DFT results

crystal  symmetry  theory  density of states at the Fermi level [per eV per atom]
Bi25O35(AsO4)  P1, #1  r²SCAN  0.17
Y2Rh5InAl2 intermetallic  P4/mbm, #127  r²SCAN  0.42
Co3Ni2Ir3 intermetallic  C2/m, #12  r²SCAN  1.13
La6MgRu2 intermetallic  C2/m, #12  r²SCAN  0.61